Simulation summary

r²SCAN-D4//ωB97X-D3(BJ) run on pyridine-loss channel leading to Mo(CO)5⁻ in gas-phase DEA to Mo(CO)5·py, py: pyridine (remark: not checked against measurements) finished: thermochemical onset at 0 K = -0.70 eV
B2GP-PLYP-D3(BJ)//ωB97X-D3(BJ) run on gas-phase dissociative ionization e⁻ + Hf(NMe2)2 → Hf(NMe2) + NMe2⁺ (rearranged) + 2 e⁻ (remark: not checked against measurements) finished: thermochemical onset at 0 K = 9.75 eV
PBE0-D3(BJ)//ωB97X-D3(BJ) run on the gas-phase dissociative electron attachment e⁻ + La(NEtMe)2(OH) → La(NEtMe)(OH)⁻ + NEtMe (remark: not checked against measurements) finished: thermochemical onset at 0 K = 2.69 eV
B2GP-PLYP-D3(BJ)//ωB97X-D3(BJ) run on dissociative attachment TiCl3(CH3C(NCH3)2) + e⁻ → TiCl3⁻ + CH3C(NCH3)2 in the gas phase, Me-amd: N,N'-dimethylacetamidinato (remark: not checked against measurements) finished: thermochemical onset at 0 K = 1.93 eV
CCSD(T)//ωB97X-D3(BJ) run on the gas-phase dissociative electron attachment e⁻ + SiMe3(CH2tBu) → SiMe2(CH2tBu) + CH3⁻ (remark: not checked against measurements) finished: thermochemical onset at 0 K = 3.83 eV
PBE0-D3(BJ)//ωB97X-D3(BJ) run on the gas-phase ion-pair formation e⁻ + PH2(hmds) → PH2⁻ + hmds⁺ (rearranged) + e⁻, hmds: bis(trimethylsilyl)amido (remark: not checked against measurements) finished: thermochemical onset at 0 K = 7.76 eV
CCSD(T)//ωB97X-D3(BJ) run on gas-phase dissociative ionization e⁻ + GeEt2Cl2 → GeEtCl2 + C2H5⁺ + 2 e⁻ (remark: not checked against measurements) finished: thermochemical onset at 0 K = 11.41 eV
r²SCAN-D4//ωB97X-D3(BJ) run on gas-phase dissociative electron attachment e⁻ + MoO2(NH2)(iPr-amd) → MoO(NH2)(iPr-amd) + O⁻, iPr-amd: N,N'-diisopropylacetamidinato (remark: not checked against measurements) finished: thermochemical onset at 0 K = 4.70 eV
ωB97M-V//ωB97X-D3(BJ) run on gas-phase ion-pair formation e⁻ + Pt(MeCp)HMe2 → Pt(MeCp)Me2⁺ + H⁻ + e⁻ (remark: not checked against measurements) finished: thermochemical onset at 0 K = 8.82 eV
B2GP-PLYP-D3(BJ)//ωB97X-D3(BJ) run on gas-phase dissociative ionization e⁻ + As(NHMe)3 → As(NHMe)2 + NHMe⁺ (rearranged) + 2 e⁻ (remark: not checked against measurements) finished: thermochemical onset at 0 K = 8.70 eV
ωB97M-V//ωB97X-D3(BJ) run on gas-phase ion-pair formation e⁻ + VCl3(NHtBu) → VCl2(NHtBu)⁺ + Cl⁻ + e⁻ (remark: not checked against measurements) finished: thermochemical onset at 0 K = 7.67 eV
B2GP-PLYP-D3(BJ)//ωB97X-D3(BJ) run on the gas-phase ion-pair formation e⁻ + LaCp2Br → LaCpBr⁺ + Cp⁻ + e⁻ (remark: not checked against measurements) finished: thermochemical onset at 0 K = 7.96 eV
PBE0-D3(BJ)//ωB97X-D3(BJ) run on gas-phase dissociative ionization e⁻ + W(CO)5(PMe3) → W(CO)5⁺ + PMe3 + 2 e⁻ (remark: not checked against measurements) finished: thermochemical onset at 0 K = 10.73 eV
ωB97M-V//ωB97X-D3(BJ) run on gas-phase dissociative ionization e⁻ + LaH(iPr)2 → LaH(iPr) + iPr⁺ + 2 e⁻ (remark: not checked against measurements) finished: thermochemical onset at 0 K = 9.82 eV
PBE0-D3(BJ)//ωB97X-D3(BJ) run on gas-phase dissociative ionization e⁻ + MgCp2(NH3) → MgCp(NH3)⁺ + Cp + 2 e⁻ (remark: not checked against measurements) finished: thermochemical onset at 0 K = 8.01 eV
B2GP-PLYP-D3(BJ)//ωB97X-D3(BJ) run on gas-phase dissociative ionization e⁻ + CoCp(CO)(thf) → CoCp(thf) + CO⁺ + 2 e⁻, thf: tetrahydrofuran (remark: not checked against measurements; the double hybrid and the other functionals disagree; a ground state's spin is unsure; spin-contaminated) finished: thermochemical onset at 0 K = 14.76 eV